DFT (PBE) gives the (001) face of diamond-cubic Ge (hydrogen-terminated film, 13.0 Å thick) a surface energy relative to the bulk and H2 molecules of 0.609 J/m².

DFT (PBE) gives the (101̄0) face of 4H-SiC [P6₃mc] (hydrogen-terminated film, 5.4 Å thick) a surface energy relative to the bulk and H2 molecules of -0.069 J/m².

r2SCAN meta-GGA predicts that the (101̄0) face of SiGe [P6₃mc] (hydrogen-terminated film, 6.8 Å thick) has a surface energy relative to the bulk and H2 molecules of 0.211 J/m².

MACE-MPA-0 (machine-learned potential) gives the (110) surface of diamond cubic Si [Fd-3m] (7.7 Å film, hydrogen-capped) a surface energy relative to the bulk and H2 molecules of 0.034 J/m².